Calculated properties

Q: What does DFT (r2SCAN) give for tetragonal cobalt boride Co2B (No. 140)?
A: The absorption of a small sphere in water (400 to 700 nm) is 12 μm²/μm³ and the absorption of a small sphere in water (700 to 1350 nm) is 4.8 μm²/μm³.

Q: What does DFT (r2SCAN) give for orthorhombic Fe5Co3 intermetallic (No. 65)?
A: The absorption of a small sphere in water (400 to 700 nm) is 13 μm²/μm³ and the absorption of a small sphere in water (700 to 1350 nm) is 5.6 μm²/μm³.

Q: What does DFT (r2SCAN) give for monoclinic Sr2NiGa2 intermetallic (No. 12)?
A: The absorption of a small sphere in water (400 to 700 nm) is 28 μm²/μm³ and the absorption of a small sphere in water (700 to 1350 nm) is 6.2 μm²/μm³.

Q: What does DFT (r2SCAN) give for tetragonal NbPd12Sn3 intermetallic (No. 123)?
A: The absorption of a small sphere in water (400 to 700 nm) is 12 μm²/μm³ and the absorption of a small sphere in water (700 to 1350 nm) is 2.7 μm²/μm³.

Task: estimate the DFT (r2SCAN) result for tetragonal HfGa2 intermetallic (No. 141).
Answer: absorption of a small sphere in water (400 to 700 nm) 10 μm²/μm³ and absorption of a small sphere in water (700 to 1350 nm) 4.9 μm²/μm³

Task: estimate the DFT (r2SCAN) result for ZrPtZnIn (F-43m).
Answer: absorption of a small sphere in water (400 to 700 nm) 12 μm²/μm³ and absorption of a small sphere in water (700 to 1350 nm) 4.3 μm²/μm³

Task: estimate the DFT (r2SCAN) result for monoclinic WAl3 intermetallic (No. 12).
Answer: absorption of a small sphere in water (400 to 700 nm) 6.2 μm²/μm³ and absorption of a small sphere in water (700 to 1350 nm) 2.1 μm²/μm³

Q: What does DFT (r2SCAN) give for CaYNi4In2 (Pmm2)?
A: The absorption of a small sphere in water (400 to 700 nm) is 20 μm²/μm³ and the absorption of a small sphere in water (700 to 1350 nm) is 5.8 μm²/μm³.

Q: What does DFT (r2SCAN) give for tetragonal barium magnesium zinc silicide BaMg2ZnSi (No. 107)?
A: The absorption of a small sphere in water (400 to 700 nm) is 17 μm²/μm³ and the absorption of a small sphere in water (700 to 1350 nm) is 5.0 μm²/μm³.

Task: estimate the DFT (r2SCAN) result for monoclinic Y3Ni2Zn4 intermetallic (No. 12).
Answer: absorption of a small sphere in water (400 to 700 nm) 25 μm²/μm³ and absorption of a small sphere in water (700 to 1350 nm) 4.8 μm²/μm³

Task: estimate the DFT (r2SCAN) result for Ba3Pt4Zn2In2 (P-3m1).
Answer: absorption of a small sphere in water (400 to 700 nm) 22 μm²/μm³ and absorption of a small sphere in water (700 to 1350 nm) 6.5 μm²/μm³

Task: estimate the DFT (r2SCAN) result for monoclinic ordered LaGa1.5Al1.5 (No. 6).
Answer: absorption of a small sphere in water (400 to 700 nm) 13 μm²/μm³ and absorption of a small sphere in water (700 to 1350 nm) 3.3 μm²/μm³

Task: estimate the DFT (r2SCAN) result for orthorhombic Pd8Al2Sn intermetallic (No. 71).
Answer: absorption of a small sphere in water (400 to 700 nm) 19 μm²/μm³ and absorption of a small sphere in water (700 to 1350 nm) 4.5 μm²/μm³

Task: estimate the DFT (r2SCAN) result for cubic Pt4Sn12Bi intermetallic (No. 204).
Answer: absorption of a small sphere in water (400 to 700 nm) 14 μm²/μm³ and absorption of a small sphere in water (700 to 1350 nm) 2.8 μm²/μm³

Task: estimate the DFT (r2SCAN) result for cubic Ta6AlSn intermetallic (No. 200).
Answer: absorption of a small sphere in water (400 to 700 nm) 12 μm²/μm³ and absorption of a small sphere in water (700 to 1350 nm) 4.9 μm²/μm³

Q: What does DFT (r2SCAN) give for tetragonal Sr2MgAg3Zn4 intermetallic (No. 115)?
A: The absorption of a small sphere in water (400 to 700 nm) is 28 μm²/μm³ and the absorption of a small sphere in water (700 to 1350 nm) is 2.8 μm²/μm³.